{"compound": "alpha-N", "space_group": "#205", "system": "at a pressure of 0.5 GPa", "method": "HSE06+D3", "remark": "doubtful: the pseudopotential, basis or grid may have caused an error", "cell length a [Å]": 5.392, "ρ_calc [g/cm3]": 1.187, "ΔV/V_0 [%]": -8.099, "experiment": "N (α, Pa-3) at ambient pressure: a = 5.661 Å (below -237.6 C); N2 (solid, Pa-3) at ambient pressure: density 1.026 g/cm³ (solid, low temperature)"}
{"compound": "Ag3Ti2", "space_group": "#139", "method": "r2SCAN", "cell length a [Å]": 3.399, "c [Å]": 14.87, "ρ_calc [g/cm3]": 8.107, "mean nearest-neighbour distance [Å]": 2.825, "d_min(Ag–first shell) [Å]": 2.824, "longest Ag bond length in the first coordination shell [Å]": 2.979}
{"compound": "SrSbAsO6", "space_group": "#149", "method": "r2SCAN", "cell length a [Å]": 5.091, "c [Å]": 5.426, "ρ_calc [g/cm3]": 5.184, "mean nearest-neighbour distance [Å]": 1.942}
{"compound": "Zr3TiS6Se2", "space_group": "#166", "method": "r2SCAN", "cell length a [Å]": 7.501, "c [Å]": 17.39, "ρ_calc [g/cm3]": 3.949, "mean nearest-neighbour distance [Å]": 2.523}
{"compound": "MoVP2", "space_group": "#194", "method": "r2SCAN", "cell length a [Å]": 3.185, "c [Å]": 12.60, "ρ_calc [g/cm3]": 6.268, "mean nearest-neighbour distance [Å]": 2.407}
{"compound": "NbTiSi4", "space_group": "#12", "system": "+3% equibiaxial strain in (001)", "method": "r2SCAN", "cell length a [Å]": 14.23, "b-axis lattice constant [Å]": 3.635, "c [Å]": 7.044, "ρ_calc [g/cm3]": 4.613, "mean nearest-neighbour distance [Å]": 2.509, "d_min(Ti–first shell) [Å]": 2.616}
{"compound": "SrRaSTe", "space_group": "#160", "method": "HSE06", "cell length a [Å]": 4.674, "c [Å]": 23.20, "ρ_calc [g/cm3]": 5.372, "mean nearest-neighbour distance [Å]": 3.231}
{"compound": "GaY4Mg3", "space_group": "#123", "method": "r2SCAN", "cell length a [Å]": 3.728, "c [Å]": 15.11, "ρ_calc [g/cm3]": 3.939, "mean nearest-neighbour distance [Å]": 3.217, "d_min(Mg–first shell) [Å]": 3.259, "longest Mg bond length in the first coordination shell [Å]": 3.882}
{"compound": "Sn2Ge3O8", "space_group": "#12", "method": "r2SCAN", "remark": "doubtful", "cell length a [Å]": 14.63}
{"compound": "omega-WB2", "method": "r2SCAN", "cell length a [Å]": 3.010, "c [Å]": 13.97, "ρ_calc [g/cm3]": 12.45, "mean nearest-neighbour distance [Å]": 1.936, "experiment": "a = 2.985, c = 13.878 Å (W2B5 type, arc-melted, X-ray powder diffraction); WB2 (hexagonal): density 12.75 g/cm³"}
{"compound": "TiCrIr6", "space_group": "P4/mmm", "method": "PBEsol", "cell length a [Å]": 5.386, "c [Å]": 3.800, "ρ_calc [g/cm3]": 18.88, "mean nearest-neighbour distance [Å]": 2.659}
{"compound": "Ga2Al4P5As", "space_group": "Cm", "system": "+3% biaxial strain in the (001) plane", "method": "r2SCAN", "cell length a [Å]": 13.28, "b-axis lattice constant [Å]": 4.007, "c [Å]": 10.78, "ρ_calc [g/cm3]": 3.063, "mean nearest-neighbour distance [Å]": 2.392, "d_min(Ga–first shell) [Å]": 2.375}
{"compound": "Al3FeRu4", "space_group": "#123", "method": "PBEsol", "cell length a [Å]": 4.176, "c [Å]": 5.940, "ρ_calc [g/cm3]": 8.672, "mean nearest-neighbour distance [Å]": 2.555, "d_min(Ru–first shell) [Å]": 2.547, "longest Ru bond length in the first coordination shell [Å]": 3.024}
{"compound": "AuPd2Fe", "space_group": "#166", "method": "PBEsol", "cell length a [Å]": 2.757, "c [Å]": 26.56, "ρ_calc [g/cm3]": 13.27, "mean nearest-neighbour distance [Å]": 2.631}
{"compound": "CoIrZr", "space_group": "#74", "system": "-1.5% equibiaxial strain in (010)", "method": "r2SCAN", "cell length a [Å]": 4.837, "b-axis lattice constant [Å]": 5.292, "c [Å]": 6.946, "ρ_calc [g/cm3]": 12.79, "mean nearest-neighbour distance [Å]": 2.580, "d_min(Co–first shell) [Å]": 2.419}
{"compound": "Ni12AlP3", "space_group": "P4/mmm", "method": "r2SCAN", "cell length a [Å]": 3.473, "c [Å]": 13.89, "ρ_calc [g/cm3]": 8.171, "mean nearest-neighbour distance [Å]": 2.406, "d_min(P–first shell) [Å]": 2.362, "longest P bond length in the first coordination shell [Å]": 2.511}